Computed values

Compound  Space group  System  Theory  Remark  Result
Bi5SbS2Te7  Cm  sheet, 1 layer  vdW-DF2  -  E_vac − E_CBM 4.77 eV
triclinic LaY5Ni4Au4  P1  -  DFT-r2SCAN  -  density ρ 8.874 g/cm3; mean nearest-neighbor separation 2.639 Å; a-axis length 5.699 Å; b-axis lattice constant 7.697 Å; lattice constant c 7.953 Å; mean nearest-neighbour (NN) distance of lanthanum for a coordination number of 8 3.044 Å
Sc3SeS2  Immm  (100) surface, 7.4 Å film  DFT-HSE06  doubtful: it includes the strain energy of another functional's geometry  surface energy per unit area 0.96 J m-2
tetragonal Ca2Pd2Bi  P4/mbm  (100) face, 3.9 Å thick  DFT-HSE06  -  calculated electronic band gap 0.00 eV
trigonal PdNi  P3m1  -  DFT-PBEsol  -  bulk modulus 209 GPa
tetragonal Nb2MnPd  P4/mmm  (110) face, 6.1 Å thick  DFT-r2SCAN  -  mean nearest-neighbor separation 2.579 Å; slab thickness between the outermost nuclei 4.084 Å; shortest nearest-neighbor distance 2.499 Å
monoclinic Co3CuAl4  P2/m  (110) face, 11.5 Å thick  DFT-r2SCAN  -  DOS within ~0.2 eV of EF 0.541 states/eV per atom
monoclinic Ge7SbSi16  Pm  middle dopant pair  DFT (LDA)  -  calculated gap between the highest occupied and lowest unoccupied levels 0.000 eV
monoclinic tungsten diarsenide (WAs2)  C2/m  Bi at the As position (8-fold site), sublattice concentration 1/24  DFT-HSE06  -  DOS within ~0.4 eV of EF 0.307 states/eV per atom
tetragonal Nb4N5  I4/m  -  r2SCAN+D3(BJ)  -  DOS within ~0.4 eV of EF 0.221 states/eV per atom
orthorhombic ordered Sr2Al0.5Ga2.5  Amm2  -  DFT-HSE06  -  formation energy per atom -0.44 eV per atom
silver nickelate (AgNiO2)  -  thin (100)-oriented layer, ≈10-Å-thick layer with the outermost O substituted by Se, indices in the ordered crystal's lattice basis  PBEsol+DMFT  -  calculated electronic band gap 0.00 eV
tetragonal ordered RuGe0.125Si0.875  P4/mmm  neutral Si vacancy (site 1 of 5), relative to the pure elements, supercell of 32 atoms  DFT-r2SCAN  -  E_f 1.18 eV
tetragonal Ba3Mg2  P4/mmm  (101) face, 16.8 Å thick  DFT-HSE06  -  calculated electronic band gap 0.00 eV
spinel GeCu2O4  I4_1/amd  Nb at the Cu position, sublattice concentration 1/8  DFT-r2SCAN  -  ΔE_sub -3.64 eV
Hf3VTe8  R-3m  sheet, 2 layers  rev-vdW-DF2  doubtful  maximum local spin moment 1.579 μB
monoclinic Ti2Nb3Ru5  C2/m  (100) face, 19.4 Å thick  DFT-PBEsol  -  DOS within ~0.2 eV of EF 0.752 states/eV per atom
orthorhombic Ga2AlN3  C222_1  (110) face, 8.5 Å thick  DFT-r2SCAN  -  valence band maximum below the vacuum level 5.87 eV
orthorhombic scandium niobate (ScNbO4)  Pnc2  -  DFT-HSE06  -  onset of the high-absorption region (α ≥ 10/μm) 5.205 eV; reflectance R at λ = 589 nm 14.25 %; RI at 589 nm 2.213; extinction coefficient at 589 nm 0.000; RI at 193 nm 2.833; extinction coefficient at 193 nm 1.211
monoclinic YNi4InAl2  C2/m  -  PBEsol+DMFT  -  calculated electronic band gap 0.00 eV
Mn2FeGe  -  thin (110)-oriented layer, ~8 Å thick  PBEsol+DMFT  -  max. long-lived d moment (PM state) 2.968 μB; max. d-shell μ_inst 3.261 μB
tetragonal Ta5Pd  P4/mmm  neutral H interstitial, periodic cell with 24 atoms  r2SCAN+SOC  -  DOS within ~0.4 eV of EF 0.865 states/eV per atom
Nb3Ru4Cu  I4/mmm  (100) surface, 4.4 Å film  HISS  -  calculated electronic band gap 0.00 eV
Zr2Co2Cu  P4/mbm  -  DFT-HSE06  doubtful: it includes the strain energy of another functional's geometry  formation energy per atom 0.05 eV per atom